PBEsol gives a neutral Ga-on-Ge antisite defect in LaRh2GaGe [I4mm, No. 107] (25 atoms per supercell) an electronic DOS in a window of about ±0.4 eV centered on the Fermi energy of 0.498 states/eV per atom. PBEsol predicts that Y5HfP6 (0 1 0) [C2/m, No. 12] (17.6 Å thick film) has a theoretical electronic band gap of 0.00 eV. HSE06 gives a slab cut parallel to the (110) plane of TiNiCuAl (around 8 angstroms thick, outermost aluminum swapped out for platinum) an electronic DOS in a window of about ±0.2 eV centered on the Fermi energy of 0.456 states/eV per atom. PBEsol predicts that CaLa4N4 [I4/m] has a c33 of 171.6 GPa, a c44 of 50.09 GPa, a polycrystalline Poisson's ratio ν (Hill average) of 0.238, a longitudinal sound speed in the polycrystalline material of 4.810 km s⁻¹, an aggregate shear-wave velocity VS of 2.822 km s⁻¹ and a Debye temperature from elastic constants of 344.9 K. HSE06 gives P at the N position (site 1 of 7) in Ta2Nb3V2N7 [P3m1, No. 156] (14.3% P-doped) a theoretical energy gap between occupied and unoccupied states of 0.000 eV. HSE06 predicts that the (100) surface of YNiGe2 [Cmcm] (10.1 Å film) (remark: doubtful: it includes the strain energy of another functional's geometry) has an E_surf of 1.37 J m⁻². HSE06 gives Cu2CrSe4 [P-42m, No. 111] (remark: doubtful: it includes the strain energy of another functional's geometry) a heat of formation of -0.15 eV/atom. optPBE-vdW predicts that a slab cut parallel to the (101) plane of NiCuIn4 (approximately 7 Å thick, {111} in cubic notation, with gold replacing the outermost indium) has a workfunction of 4.96 eV.